DFT results

Task: estimate the r²SCAN result for a (0 1 0) slab of Sc$_2$Ti$_2$O$_7$ [C2/m, No. 12] (outermost layer Sc, subsurface 2 O).
Answer: surface formation energy 1.4 J/m^2

Q: What does r²SCAN give for a (0 1 0) slab of Co$_3$Ge$_4$ [C2/m, No. 12] (outermost layer Co$_3$Ge$_4$, subsurface Co$_3$Ge$_4$)?
A: The surface formation energy is 1.5 J/m^2.

Task: estimate the r2SCAN+U result for a (1 1 -1) slab of TiVO$_4$ [P2$_1$/c, No. 14] (outermost layer O, subsurface TiVO$_2$).
Answer: surface formation energy 0.6 J/m^2

Task: estimate the r2SCAN+rVV10 result for a (1 0 0) slab of Y$_4$N$_2$Te$_3$ [P2$_1$/c, No. 14] (outermost layer Te, subsurface Te and Y).
Answer: surface formation energy 0.7 J/m^2

Q: What does r²SCAN give for a (1 0 2) slab of Ba$_2$SrO$_3$ [Fddd, No. 70] (outermost layer a half layer of Ba$_2$O$_2$, subsurface BaSrO$_2$)?
A: The surface formation energy is 0.6 J/m^2.

Task: estimate the r2SCAN+rVV10 result for a (1 0 1) slab of Ga$_2$SiTe [I-42d, No. 122] (outermost layer a half layer of Ga, subsurface Te).
Answer: surface formation energy 0.8 J/m^2

Task: estimate the r²SCAN result for a (0 0 1) slab of Zr$_4$NbC$_5$ [I4/mmm, No. 139] (outermost layer ZrC, subsurface ZrC and NbC).
Answer: surface formation energy 1.7 J/m^2

Q: What does r²SCAN give for a (1 0 0) slab of Mo$_3$NiB$_3$ [Cmcm, No. 63] (outermost layer Mo$_3$NiB$_3$, subsurface Mo$_3$NiB$_3$)?
A: The surface formation energy is 3.9 J/m^2.

Q: What does r²SCAN give for the (01-12) surface of μ-Nb6Co7 [R-3m] (ending in Nb2Co2 over Co)?
A: The surface formation energy is 2.7 J/m^2.

Q: What does r2SCAN+rVV10 give for a (1 0 1) slab of Cs$_2$MgCl$_4$ [Pnma, No. 62] (outermost layer a half layer of Cl, subsurface a half layer of Cl and CsMg)?
A: The surface formation energy is 0.3 J/m^2.

Q: What does r²SCAN give for a (1 0 0) slab of V$_8$N [P4$_2$/mnm, No. 136] (outermost layer V, subsurface V and 2 V)?
A: The surface formation energy is 2.9 J/m^2.

Q: What does r²SCAN give for a (1 0 0) slab of W$_2$NiP$_3$ [C2/m, No. 12] (outermost layer a half layer of Ni, subsurface P)?
A: The surface formation energy is 1.6 J/m^2.

Task: estimate the r²SCAN result for a (0 0 1) slab of Y$_2$CrO$_6$ [C2/c, No. 15] (outermost layer YO, subsurface O).
Answer: surface formation energy 0.7 J/m^2

Q: What does r²SCAN give for a (1 0 0) slab of PuB$_6$ [Pm-3m, No. 221] (outermost layer a half layer of Pu, subsurface B)?
A: The surface formation energy is 2.5 J/m^2.

Q: What does r²SCAN give for a (1 1 0) slab of V$_3$S$_4$ [C2/m, No. 12] (outermost layer S, subsurface V, S, V, S and V)?
A: The surface formation energy is 0.9 J/m^2.

Task: estimate the r²SCAN result for a (1 0 1) slab of Hf$_2$N$_2$S [Immm, No. 71] (outermost layer Hf, subsurface N).
Answer: surface formation energy 1.5 J/m^2

Task: estimate the r2SCAN+rVV10 result for a (1 1 0) slab of La$_3$InTe$_6$ [Cmc2$_1$, No. 36] (outermost layer Te, subsurface LaTe).
Answer: surface formation energy 0.6 J/m^2

Q: What does r²SCAN give for a (0 1 0) slab of Sr$_2$PtHfO$_6$ [P2$_1$/c, No. 14] (outermost layer 2 O, subsurface Sr$_2$PtHfO$_2$)?
A: The surface formation energy is 1.7 J/m^2.

Q: What does r²SCAN give for a (1 1 1) slab of rock-salt ScAs (outermost layer a half layer of Sc, subsurface As)?
A: The surface formation energy is 1.9 J/m^2.

Q: What does r²SCAN give for the (011) surface of Fe5CoAl6 [P2/m] (ending in half a plane of Co over Al)?
A: The surface formation energy is 2.3 J/m^2.

Q: What does r²SCAN give for a (0 0 1) slab of CeNiGe$_2$ [Cmcm, No. 63] (outermost layer CeNiGe$_2$, subsurface CeNiGe$_2$)?
A: The surface formation energy is 1.1 J/m^2.

Task: estimate the r2SCAN+U result for the (101) surface of Sr2MnGe2O7 [P-421m] (ending in O (out of GeO2) over Sr, O, GeO (out of GeO2) and O).
Answer: surface formation energy 0.8 J/m^2

Task: estimate the r²SCAN result for a (0 1 0) slab of α-Tb$_2$Si$_2$O$_7$ (outermost layer O (out of 3 O), subsurface O, 2 O (out of 3 O) and Si).
Answer: surface formation energy 0.9 J/m^2

Task: estimate the r2SCAN+rVV10 result for the (110) surface of sulvanite-type Cu3VTe4 [P-43m] (ending in half a plane of Cu2Te2 over CuVTe2).
Answer: surface formation energy 0.7 J/m^2